Formula, Symmetry, Case, Theory, Result
V2ZnN, P63/mmc, -, GGA-PBEsol, density of states within about 0.4 eV of the Fermi energy 0.653 states/eV per atom
MoW₂O₈, Amm2, "vanadium atom occupying a W lattice site (7-fold site), 1 in every 6 substituted", BLYP, density of states within about 0.4 eV of the Fermi energy 0.258 states/eV per atom
C15 NbCo₂, Fd3̄m, "La atom occupying a Nb lattice site (LaNb), 1 in every 8 substituted", DFT-LDA, density of states within about 0.4 eV of the Fermi energy 1.428 states/eV per atom
Ba4PtPd2, I-42d, "Al substituting for Pt, 1 in 4", HSE, density of states within about 0.4 eV of the Fermi energy 0.470 states/eV per atom
Sc8SiAs3Te4, R-3m, -, SG4, density of states within about 0.4 eV of the Fermi energy 0.406 states/eV per atom
Hf3ZrN3, R3m, "C substituting for N (site 3 of 3), 1 in 12", HSE, density of states within about 0.4 eV of the Fermi energy 0.364 states/eV per atom
MoW₄Al, C2/m, -, r²SCAN, density of states within about 0.4 eV of the Fermi energy 0.527 states/eV per atom; Voigt–Reuss–Hill shear modulus 123.0 GPa; Young's modulus E in the Hill approximation 318.9 GPa; mixing energy relative to Mo₅Al and W₅Al in the C2/m structure 20.98 meV per atom; isotropic Poisson ratio (VRH) 0.296; longitudinal wave velocity of the polycrystalline aggregate 5.295 km s⁻¹
Rh₂Cu₅, P1̄, "Au atom occupying a Cu lattice site (AuCu) (next to 8 Cu and 4 Rh), 1 in every 20 substituted", HSE, density of states within about 0.4 eV of the Fermi energy 0.512 states/eV per atom